| Crystal | Symmetry | System | Theory | Result |
|---|---|---|---|---|
| Ge2VO6 | #15 | - | HSE | ε_inf 3.76; index of refraction 1.94; refractive index anisotropy (Δn) 0.089; sub-bandgap reflectance 0.102; electronic polarisability 13.0 Å³ per formula unit |
| Hg4TeSe3 | #31 | - | r2SCAN+rVV10 | volume 30.4 A^3/atom |
| HgBeTe2 | #122 | evaluated at temperature T = 300 K | r2SCAN+rVV10 | frequency ω at which the normalized cumulative κ_L reaches 50% 19 cm^-1; frequency ω at which the normalized cumulative κ_L reaches 90% 88 cm^-1 |
| Ti4WIr3 | I4/mmm | - | PBEsol with spin–orbit coupling | intrinsic resistivity at 300 K 41.0 μΩ·cm |